Computed values

MS-PBEl run on trigonal SrIrRhO₆ in #149 finished: density of states within about 0.2 eV of the Fermi level = 0.725 states/eV per atom, spin polarisation near the Fermi level = -1.74 %, largest spin moment on one atom = 0.220 μB
vdW-DF3-opt1 run on Ti2AuZn in I4/mmm finished: density of states within about 0.2 eV of the Fermi level = 1.118 states/eV per atom, mean Fermi velocity = 3.847 10⁵ m/s
hybrid DFT (HSE06) run on rhombohedral NiRhAl₂ in #160 finished: density of states within about 0.2 eV of the Fermi level = 0.361 states/eV per atom, mean Fermi velocity = 5.630 10⁵ m/s
hybrid DFT (HSE06) run on cubic MoTi in #221 finished: density of states within about 0.2 eV of the Fermi level = 1.498 states/eV per atom, mean Fermi velocity = 4.935 10⁵ m/s
DFT (r2SCAN) run on rhombohedral Sc₂SiS in #166 finished: density of states within about 0.2 eV of the Fermi level = 0.265 states/eV per atom, mean Fermi velocity = 4.835 10⁵ m/s
optB88-vdW run on orthorhombic WMoSiN in #25 finished: density of states within about 0.2 eV of the Fermi level = 0.415 states/eV per atom, mean Fermi velocity = 3.750 10⁵ m/s
MS2 run on trigonal V₂Ni in #164 finished: density of states within about 0.2 eV of the Fermi level = 1.382 states/eV per atom
SCAN+rVV10 run on cubic germanium antimonide (GeSb) in #225, on the lattice of AuSb finished: density of states within about 0.2 eV of the Fermi level = 0.443 states/eV per atom